Crystal & Space group & Case & Functional & Remark & Ionization potential [eV] & observed \\
\hline
Sb2STe2 & R3m & sheet, 2 layers & DFT-LDA & doubtful & 5.94 & - \\
CsCl-type CsBr & Pm-3m & (110) surface, 15.0 Å film & PBE+D3(BJ) & - & 5.15 & CsBr (Pm-3m): ionisation energy = 7.29 eV (photoelectric threshold) \\
MoSSe & P-3m1 & sheet, 3 layers & PBE+D3(BJ) & doubtful & 4.58 & - \\
SnBiSbTe$_4$ & R3m & nanosheet, 1 monolayer & rev-vdW-DF2 & - & 5.21 & - \\
Zn$_2$SSe & Cm & (010) surface plane, thickness t = 5.8 Å & PBE0@PBE & - & 7.11 & - \\
WSSe & P-3m1 & sheet, 5 layers & PBE+D3(BJ) & doubtful & 4.46 & - \\
MgO & - & (001) film, about 8 Å thick & WC & - & 5.18 & - \\
BP & P63/mmc & sheet, 1 layer & r2SCAN meta-GGA & - & 5.27 & - \\
tin tetrafluoride & I4/mmm & nanosheet, 4L & r2SCAN+D3(BJ) & - & 11.30 & - \\
Sr2FeH6 & Fm-3m & (111) surface, 17.2 Å film & DFT (PBE) & doubtful & 2.39 & - \\
TaNbAsP & Imm2 & (010) surface plane, thickness t = 3.4 Å & rev-vdW-DF2 & - & 5.05 & - \\
ZrTiP2Cl2 & - & Bi substituting for Ti in a sheet, 1 in 6 & DFT-LDA & doubtful & 5.77 & - \\
sinoite (disilicon dinitride oxide) & - & (110) surface plane, thickness t = 18.8 Å & DFT (PBEsol) & - & 6.76 & - \\
TiRhCl$_6$ & C2 & nanosheet, 1 monolayer & PBE+D3(BJ) & doubtful: the cell's symmetry or starting geometry may have kept it from a lower structure & 5.28 & - \\
delafossite copper indium oxide & - & (11-20) surface plane, thickness t = 8.4 Å & HSE06 hybrid DFT & - & 5.20 & - \\
Sn$_2$GeSi & R3m & (11-20) surface plane, d$_{slab}$ = 8.6 Å, hydrogen termination & DFT (PBEsol) & - & 4.50 & - \\
Al$_2$B$_3$P$_5$ & Cm & (010) surface plane, thickness t = 3.4 Å & DFT-LDA & - & 5.84 & - \\
In$_2$PBr & Pmn2$_1$ & (100) surface plane, thickness t = 4.1 Å & DFT (PBEsol) & - & 5.23 & - \\
SrZrO3 & Pnma & (100) surface, 8.7 Å film & r2SCAN meta-GGA & - & 6.06 & - \\
kesterite Ag$_2$ZnSiSe$_4$ & - & (100) surface plane, thickness t = 6.0 Å & optB88-vdW & - & 5.67 & - \\
Cd$_2$SSe & P3m1 & (11-20) surface plane, thickness t = 4.2 Å & DFT (PBE) & - & 5.98 & - \\
InGaPAs & R3m & (11-20) surface, 4.1 Å film & DFT-LDA & - & 5.43 & - \\
α-PbO2-type GeO2 & Pbcn & (001) surface, 9.7 Å film & PBE0@PBE & - & 9.31 & - \\
ZrSiC$_2$ & P6$_3$mc & (10-10) surface plane, thickness t = 11.4 Å & DFT (PBEsol) & - & 3.11 & - \\
BN & P-6m2 & sheet, 2 layers & rVV10 & doubtful & 5.90 & - \\
HZO & P2$_1$/m & (010) surface plane, thickness t = 3.6 Å & HSE06@PBE & - & 7.39 & - \\
CaMgGe & F-43m & (110) surface, 4.8 Å film & WC & - & 2.81 & - \\
GaAlNAs & R3m & (11-20) surface, 7.1 Å film & DFT (PBEsol) & - & 4.98 & - \\
HfO2 & - & (100) film, about 9 Å thick, with Sn for the outermost Hf & DFT-LDA & - & 5.90 & - \\
Janus SnSSe & P3m1 & sheet, 2 layers & HSEsol & doubtful & 6.42 & - \\
PdPtS$_2$ & P2/m & (100) surface plane, thickness t = 15.3 Å & DFT (PBE) & - & 5.43 & - \\
Li$_2$ClBr & P3m1 & (11-20) surface plane, thickness t = 4.0 Å & DFT (PBEsol) & - & 7.47 & - \\